When CH3NCH2 adsorbed on Si-terminated tetragonal MoSi2(112) precovered with 1.6 N(CH3)2 per nm² (cell cross-section 1.24 nm^2) is calculated with rev-vdW-DF2 (remark: this method missed its lab check on clean surfaces), the adsorption energy (negative if bound) is -1.56 eV and the change in adsorption energy from the clean surface (positive if weaker) is 0.08 eV.
We ran vdW-DF2 on AlCl3 adsorbed on the bare (0001) facet of Ti (associative (non-dissociative) adsorption at 0.84 nm⁻²) (remark: the same calculation in r2SCAN+rVV10 missed its lab check; may include a change of the slab's magnetic state; counts from the monomer, though the vapour can be largely dimers; at best metastable, as a reacted form is lower in r2SCAN+rVV10) and found that its adsorption energy (negative if bound) is -2.79 eV.
We ran vdW-DF2 on HF adsorbed on the bare (0001) facet of Co (associative (non-dissociative) adsorption at 1.19 nm⁻²) (remark: the same calculation in r2SCAN+rVV10 missed its lab check) and found that its adsorption energy (negative if bound) is -0.15 eV.
We ran r2SCAN+rVV10 on β-phase Si3N4(0001) with 6.0 NH2 and 6.0 NH per square nanometre and BH3 adsorbed on it (associative (non-dissociative) adsorption at 0.67 nm⁻²) (remark: not checked against measurements; counts from the monomer, though the vapour can be largely dimers) and found that its adsorption energy (negative if bound) is -1.76 eV.
When the NbCl5/m-HfO2(-111) adsorption system, fluorinated surface with 18.3 fluorine atoms/nm² (associative (non-dissociative) adsorption at 0.76 nm⁻²) is calculated with rev-vdW-DF2//r2SCAN+rVV10 (remark: not checked against measurements; partly dissociated, with a bond stretched by over 18%; the surface is metastable, as it has a lower form; a bond of the surface opens), the adsorption energy (negative if bound) is -1.01 eV.
We ran r2SCAN+rVV10 on Si2H6 adsorbed on amorphous SiO2 with 4.1 OH per nm² (coverage 0.69 per nm², intact) (remark: this method missed its lab check; one small patch, and a learned potential made the glass; the surface is metastable, as it has a lower form) and found that its adsorption energy (negative if bound) is -0.51 eV.
When SiI3N(CH3)2 adsorbed on Si-terminated t-WSi2(112) is calculated with RPBE//rev-vdW-DF2 (remark: the same calculation in rev-vdW-DF2 missed its lab check), the adsorption energy (negative if bound) is 0.44 eV and the formation energy (against CH4(g), NH3(g), SiH4(g), HI(g) and H2(g)) is 0.66 eV.
When HCN/Al3Sc(111) with mixed Al/Sc termination is calculated with optB88-vdW//rev-vdW-DF2 (remark: the same calculation in rev-vdW-DF2 missed its lab check), the adsorption energy (negative if bound) is -1.80 eV and the formation energy (against CH4(g), NH3(g) and H2(g)) is 1.29 eV.
We ran rev-vdW-DF2 on tBuCOOH adsorbed on bare Mo(110) (associative (non-dissociative) adsorption at 0.89 nm⁻²) (remark: the same calculation in r2SCAN+rVV10 missed its lab check) and found that its adsorption energy (negative if bound) is -1.88 eV.
When EtCpH adsorbed on Al/Ni-terminated NiAl(110) (EtCpH: 1-ethylcyclopentadiene) is calculated with optB88-vdW//rev-vdW-DF2 (remark: the same calculation in rev-vdW-DF2 missed its lab check), the adsorption energy (negative if bound) is -0.78 eV and the formation energy (against CH4(g) and H2(g)) is 6.30 eV.
When RuO4 adsorbed on Si(111) with monolayer CH3 termination of the top Si atoms (associative (non-dissociative) adsorption at 0.87 nm⁻²) is calculated with RPBE-D3//r2SCAN+rVV10 (remark: not checked against measurements; the gap nearly closes, so it's sensitive to the cell and method; at best metastable, as a reacted form is lower in r2SCAN+rVV10), the adsorption energy (negative if bound) is -0.58 eV.
When TiBr4 adsorbed on Si-terminated C54-TiSi2(111) precovered with 10.3 Cl per nm² (1.36 nm² cell) is calculated with optB88-vdW//rev-vdW-DF2 (remark: the same calculation in rev-vdW-DF2 missed its lab check on clean surfaces; the surface itself rearranges; the layer rearranges into a lower form than its reference; it may split as it lands; the layer has a lower arrangement that the search missed; may include a further rebuilding of the surface), the adsorption energy (negative if bound) is -0.56 eV.
When COS adsorbed on fluorinated α-Al2O3(0001), with 15.3 bridging F per nm² (coverage 0.73 per nm², intact) is calculated with r2SCAN+rVV10 (remark: not checked against measurements), the adsorption energy (negative if bound) is -0.20 eV.
We ran r2SCAN+rVV10 on In(acac)3 adsorbed on hydroxylated wurtzite ZnO(0001), with 5.6 bridging OH per nm² (associative (non-dissociative) adsorption at 0.69 nm⁻²) (remark: not checked against measurements; partly dissociated, with a bond stretched by over 18%; the slab has an unscreened polarization field; a bond of the surface opens) and found that its adsorption energy (negative if bound) is -2.22 eV.
When Ru(EtCp)2 adsorbed on 4H-SiC(0001), with one H on each top Si atom (associative (non-dissociative) adsorption at 1.02 nm⁻²) is calculated with rev-vdW-DF2//r2SCAN+rVV10 (remark: not checked against measurements), the adsorption energy (negative if bound) is -0.58 eV.
When SiClI3 on Si-terminated Mo5Si3(110) is calculated with optB88-vdW//rev-vdW-DF2 (remark: the same calculation in rev-vdW-DF2 missed its lab check; some starts fell apart, so it may be short-lived), the adsorption energy (negative if bound) is -2.47 eV and the formation energy (against HCl(g), SiH4(g), HI(g) and H2(g)) is -5.31 eV.